DFT results

transition-state theory on ωB97M-V//r²SCAN+rVV10 run on H-covered 4H-SiC(0001), reaction CH3(g) + H* → CH4(g) (abstraction by a radical) at a surface Si atom, in-plane supercell area 0.98 nm² (remark: r2SCAN+rVV10 missed its lab check on barriers) finished: common logarithm of the barrier-crossing frequency per free site, in s⁻¹, from the gas at 1 Torr and 1100 °C = 3.6, common logarithm of the barrier-crossing frequency per free site, in s⁻¹, from the gas at 1 Torr and 1350 °C = 3.9, common logarithm of the barrier-crossing frequency per free site, in s⁻¹, from the gas at 1 Torr and 1600 °C = 4.1
transition-state theory on rev-vdW-DF2//r²SCAN+rVV10 run on α-cristobalite SiO2(101) with 4.9 Q3 silanols per nm², etch step (*CH2)(*O)2SiF + HCl(g) → (*O)2SiClF + *CH3 (HCl breaking the Si-C back bond; CH2 in place of one of the site's O neighbours), 1.63 nm² slab cell (remark: r2SCAN+rVV10 missed its lab check on barriers) finished: log10 of the gas-surface reaction rate per open site in s⁻¹ at 1 Torr and 25 °C, gas phase as the initial state = -30.0, log10 of the gas-surface reaction rate per open site in s⁻¹ at 1 Torr and 250 °C, gas phase as the initial state = -16.0, log10 of the gas-surface reaction rate per open site in s⁻¹ at 1 Torr and 600 °C, gas phase as the initial state = -8.5, common logarithm of the elementary-step rate constant in s⁻¹ at 25 °C, referenced to the adsorbed state = -27.0, common logarithm of the elementary-step rate constant in s⁻¹ at 250 °C, referenced to the adsorbed state = -10.2, common logarithm of the elementary-step rate constant in s⁻¹ at 600 °C, referenced to the adsorbed state = -1.2
transition-state theory on HSE06-D3(BJ)//r²SCAN+rVV10 run on H/Si(111) at a coverage of one H on every top-layer Si atom, etch step (*Si)3Si(NH2) + H2O(g) → (*Si)2Si(NH2)(OH) + *SiH (H2O breaking the Si-Si back bond), A_cell = 1.15 nm² (remark: r2SCAN+rVV10 missed its lab check on barriers) finished: log10 of the elementary-step rate per free surface site in s⁻¹ from the gas at p = 1 Torr and T = 25 °C = -27.3, log10 of the elementary-step rate per free surface site in s⁻¹ from the gas at p = 1 Torr and T = 250 °C = -14.9, log10 of the elementary-step rate per free surface site in s⁻¹ from the gas at p = 1 Torr and T = 600 °C = -8.2, decadic logarithm of the barrier-crossing rate constant in s⁻¹ from the adsorbed state at 25 °C = -22.0, decadic logarithm of the barrier-crossing rate constant in s⁻¹ from the adsorbed state at 250 °C = -8.1
transition-state theory on rev-vdW-DF2//r²SCAN+rVV10 run on clean GaAs(110), reaction AsH3(g) → AsH2* + H* (dissociative adsorption; AsH2 goes to the Ga atom and H to the As atom) at two bonded surface atoms (bare Ga and bare As), 1.35 nm² cell (remark: r2SCAN+rVV10 missed its lab check on barriers) finished: common logarithm of the barrier-crossing frequency per free site, in s⁻¹, from the gas at 1 Torr and 400 °C = -2.5, common logarithm of the barrier-crossing frequency per free site, in s⁻¹, from the gas at 1 Torr and 550 °C = -1.5, common logarithm of the barrier-crossing frequency per free site, in s⁻¹, from the gas at 1 Torr and 700 °C = -0.8, log k (base 10, s⁻¹) referenced to the adsorbed state, T = 400 °C = 4.4, log k (base 10, s⁻¹) referenced to the adsorbed state, T = 550 °C = 5.9, log k (base 10, s⁻¹) referenced to the adsorbed state, T = 700 °C = 6.9
transition-state theory on HSE06-D3(BJ)//r²SCAN+rVV10 with a ωB97M-V cluster correction run on otherwise H-passivated Ge(001)-2×1 surface, reaction SiHCl3(g) → SiCl3* + H* (dissociative adsorption) at the two atoms of one dimer (bare Ge and bare Ge), in-plane supercell area 2.56 nm² (remark: r2SCAN+rVV10 missed its lab check on barriers) finished: common logarithm of the barrier-crossing frequency per free site, in s⁻¹, from the gas at 1 Torr and 300 °C = -1.3, common logarithm of the barrier-crossing frequency per free site, in s⁻¹, from the gas at 1 Torr and 400 °C = -0.9, common logarithm of the barrier-crossing frequency per free site, in s⁻¹, from the gas at 1 Torr and 500 °C = -0.6, log k (base 10, s⁻¹) referenced to the adsorbed state, T = 300 °C = 5.4, log k (base 10, s⁻¹) referenced to the adsorbed state, T = 400 °C = 6.4, log k (base 10, s⁻¹) referenced to the adsorbed state, T = 500 °C = 7.1
transition-state theory on rev-vdW-DF2//r²SCAN+rVV10 run on Si0.5Ge0.5(100)-(2×1), with one H on each dimer atom, etch step (*Si)2SiF2 + HF(g) → (*Si)SiF3 + *SiH (HF breaking the Si-Si back bond; once the site has reacted with 1 HF), at the Si that starts bonded to F at 1.60, F at 1.61, Si at 2.34 and Si at 2.35 Å, whose 2.35 Å bond breaks, 1.22 nm² cell (remark: r2SCAN+rVV10 missed its lab check on barriers; a lower path may exist; one random arrangement of the alloy) finished: log10 of the elementary-step rate per free surface site in s⁻¹ from the gas at p = 1 Torr and T = 25 °C = -16.7, log10 of the elementary-step rate per free surface site in s⁻¹ from the gas at p = 1 Torr and T = 250 °C = -8.2, log10 of the elementary-step rate per free surface site in s⁻¹ from the gas at p = 1 Torr and T = 600 °C = -3.6, decadic logarithm of the barrier-crossing rate constant in s⁻¹ from the adsorbed state at 25 °C = -11.4, decadic logarithm of the barrier-crossing rate constant in s⁻¹ from the adsorbed state at 250 °C = -1.3
transition-state theory on ωB97M-V//r²SCAN+rVV10 run on chlorinated α-Al2O3(0001), with 5.1 terminal Cl and 5.1 bridging OH per nm², etch step *AlCl + *OH + HCl(g) → *AlCl-Cl + H2O(g) (HCl turning OH into H2O), 1.37 nm² cell (remark: not checked against measurements) finished: log10 of the gas-surface reaction rate per open site in s⁻¹ at 1 Torr and 25 °C, gas phase as the initial state = -21.4, log10 of the gas-surface reaction rate per open site in s⁻¹ at 1 Torr and 250 °C, gas phase as the initial state = -11.3, log10 of the gas-surface reaction rate per open site in s⁻¹ at 1 Torr and 600 °C, gas phase as the initial state = -5.9, common logarithm of the elementary-step rate constant in s⁻¹ at 25 °C, referenced to the adsorbed state = -13.4
transition-state theory on rev-vdW-DF2//r²SCAN+rVV10 run on hydroxylated bixbyite In2O3(111) with 3.4 bridging OH/nm², reaction O-ZnEt* + H2O → O-Zn(OH)* + C2H6 (co-reactant's ligand exchange; following O-H* + ZnEt2 → O-ZnEt* + C2H6; the grafted Zn is bonded to one O and one OH of the surface), in-plane supercell area 1.78 nm² (remark: r2SCAN+rVV10 missed its lab check on barriers) finished: common logarithm of the barrier-crossing frequency per free site, in s⁻¹, from the gas at 1 Torr and 100 °C = -3.8, common logarithm of the barrier-crossing frequency per free site, in s⁻¹, from the gas at 1 Torr and 200 °C = -2.6, common logarithm of the barrier-crossing frequency per free site, in s⁻¹, from the gas at 1 Torr and 300 °C = -1.9, common logarithm of the barrier-crossing frequency per free site, in s⁻¹, from the gas at 1 Torr and 400 °C = -1.4, log k (base 10, s⁻¹) referenced to the adsorbed state, T = 100 °C = -3.7, log k (base 10, s⁻¹) referenced to the adsorbed state, T = 200 °C = -0.2
transition-state theory on ωB97M-V//r²SCAN+rVV10 run on bare a-InGaZnO4, etch step *In + *OH + HBr(g) → *In-Br + H2O(g) (HBr turning OH into H2O, with its Br going to In; once the site has reacted with 1 HBr), 1.16 nm² slab cell (remark: not checked against measurements; one patch of a glass that a learned potential made; the reference surface relaxed to a lower form) finished: log10 of the gas-surface reaction rate per open site in s⁻¹ at 1 Torr and 25 °C, gas phase as the initial state = 4.2, log10 of the gas-surface reaction rate per open site in s⁻¹ at 1 Torr and 250 °C, gas phase as the initial state = 3.3, log10 of the gas-surface reaction rate per open site in s⁻¹ at 1 Torr and 600 °C, gas phase as the initial state = 3.0, common logarithm of the elementary-step rate constant in s⁻¹ at 25 °C, referenced to the adsorbed state = 5.4, common logarithm of the elementary-step rate constant in s⁻¹ at 250 °C, referenced to the adsorbed state = 8.4, common logarithm of the elementary-step rate constant in s⁻¹ at 600 °C, referenced to the adsorbed state = 10.0
transition-state theory on r²SCAN+rVV10 run on AlN(10-10) with each topmost Al capped by one OH and each topmost N by one H, etch step *Al + *OH + HBr(g) → *Al-Br + H2O(g) (HBr turning OH into H2O), A_cell = 0.93 nm² (remark: not checked against measurements; a barrierless path may exist; a higher saddle may lie on the way; the saddle covers only a later part of the step; the surface is metastable, as it has a lower form) finished: log10 of the elementary-step rate per free surface site in s⁻¹ from the gas at p = 1 Torr and T = 25 °C = 0.9, log10 of the elementary-step rate per free surface site in s⁻¹ from the gas at p = 1 Torr and T = 250 °C = 1.3, log10 of the elementary-step rate per free surface site in s⁻¹ from the gas at p = 1 Torr and T = 600 °C = 1.5, barrier-crossing rate constant from the first point on the reaction path at 25 °C, expressed as log10(k/s⁻¹) = -1.8, barrier-crossing rate constant from the first point on the reaction path at 250 °C, expressed as log10(k/s⁻¹) = 4.5, barrier-crossing rate constant from the first point on the reaction path at 600 °C, expressed as log10(k/s⁻¹) = 7.8
transition-state theory on HSE06-D3(BJ)//r²SCAN+rVV10 run on β-ZrF4 (-111) facet, ligand transfer F* + BCl3 → Cl* + BFCl2, which hands Cl to a top Zr atom (originally bonded to 6 F), 1.80 nm² slab cell (remark: r2SCAN+rVV10 missed its lab check on barriers) finished: log10 of the gas-surface reaction rate per open site in s⁻¹ at 1 Torr and 150 °C, gas phase as the initial state = 0.6, log10 of the gas-surface reaction rate per open site in s⁻¹ at 1 Torr and 250 °C, gas phase as the initial state = 0.7, log10 of the gas-surface reaction rate per open site in s⁻¹ at 1 Torr and 350 °C, gas phase as the initial state = 0.8, common logarithm of the elementary-step rate constant in s⁻¹ at 150 °C, referenced to the adsorbed state = 5.7, common logarithm of the elementary-step rate constant in s⁻¹ at 250 °C, referenced to the adsorbed state = 6.8, common logarithm of the elementary-step rate constant in s⁻¹ at 350 °C, referenced to the adsorbed state = 7.6
transition-state theory on HSE06-D3(BJ)//r²SCAN+rVV10 run on β-Si3N4(0001) with 6.0 NH2 and 6.0 NH per nm², etch step (*N)2(*NH)Si(NH2) + COF2(g) → (*N)2(*NH)SiF + NH2(COF)(g) (COF2 replacing NH2), 1.50 nm² cell (remark: r2SCAN+rVV10 missed its lab check on barriers; a barrierless path may exist) finished: log10 of the gas-surface reaction rate per open site in s⁻¹ at 1 Torr and 25 °C, gas phase as the initial state = -3.3, log10 of the gas-surface reaction rate per open site in s⁻¹ at 1 Torr and 250 °C, gas phase as the initial state = -1.8, log10 of the gas-surface reaction rate per open site in s⁻¹ at 1 Torr and 600 °C, gas phase as the initial state = -0.9, common logarithm of the elementary-step rate constant in s⁻¹ at 25 °C, referenced to the adsorbed state = 1.6, common logarithm of the elementary-step rate constant in s⁻¹ at 250 °C, referenced to the adsorbed state = 6.2, common logarithm of the elementary-step rate constant in s⁻¹ at 600 °C, referenced to the adsorbed state = 8.7
transition-state theory on ωB97M-V//r²SCAN+rVV10 run on GaN(0001):H, reaction InCH3(g) + H* → InH(CH3)* (insertion in a surface bond) at a surface Ga atom, 3/4 ML H, 1.05 nm² supercell (remark: not checked against measurements) finished: common logarithm of the barrier-crossing frequency per free site, in s⁻¹, from the gas at 1 Torr and 900 °C = 3.1, common logarithm of the barrier-crossing frequency per free site, in s⁻¹, from the gas at 1 Torr and 1100 °C = 3.1, log k (base 10, s⁻¹) referenced to the adsorbed state, T = 700 °C = 3.2, log k (base 10, s⁻¹) referenced to the adsorbed state, T = 900 °C = 4.9, log k (base 10, s⁻¹) referenced to the adsorbed state, T = 1100 °C = 6.1
transition-state theory on rev-vdW-DF2//r²SCAN+rVV10 run on Si0.75Ge0.25(001) 2×1, Cl-covered, strained to Si, −1.0%, reaction GeH4(g) + Cl* → H* + GeH3Cl(g) (exchange with a surface group; the two bonds swap partners) at a surface Si atom, in-plane supercell area 2.36 nm² (remark: not checked against measurements; one random arrangement of the alloy) finished: common logarithm of the barrier-crossing frequency per free site, in s⁻¹, from the gas at 1 Torr and 400 °C = -7.6, common logarithm of the barrier-crossing frequency per free site, in s⁻¹, from the gas at 1 Torr and 600 °C = -5.1, common logarithm of the barrier-crossing frequency per free site, in s⁻¹, from the gas at 1 Torr and 800 °C = -3.5, common logarithm of the barrier-crossing frequency per free site, in s⁻¹, from the gas at 1 Torr and 1000 °C = -2.4
transition-state theory on r²SCAN+rVV10 run on unmodified anatase TiO2(101), etch step SF6(g) → F (on 1 Ti) + SF5 (on 1 O) (SF6 breaking its S-F bond), 1.16 nm² slab cell (remark: not checked against measurements) finished: log10 of the gas-surface reaction rate per open site in s⁻¹ at 1 Torr and 25 °C, gas phase as the initial state = -32.5, log10 of the gas-surface reaction rate per open site in s⁻¹ at 1 Torr and 250 °C, gas phase as the initial state = -17.4, log10 of the gas-surface reaction rate per open site in s⁻¹ at 1 Torr and 600 °C, gas phase as the initial state = -9.1, common logarithm of the elementary-step rate constant in s⁻¹ at 25 °C, referenced to the adsorbed state = -27.5, common logarithm of the elementary-step rate constant in s⁻¹ at 250 °C, referenced to the adsorbed state = -10.2, common logarithm of the elementary-step rate constant in s⁻¹ at 600 °C, referenced to the adsorbed state = -1.0